DFT (PBEsol) gives the band of the Si-O stretch of OH bonded to Si (the 3rd highest in wavenumber of 3 such; one mode per cell) at the reacting site before the step O-H* + O-SiMe2(NMe2)* → (O)2SiMe2* + HNMe2 (earlier: SiMe2(NMe2)2 binds at O-H and loses NMe2 as HNMe2) on amorphous SiO₂ with 4.1 OH/nm² (cell covering 1.5 square nanometres) (remark: such values missed their lab check in r2SCAN+rVV10; one small patch, and a learned potential made the glass) a harmonic wavenumber of 909 cm-1.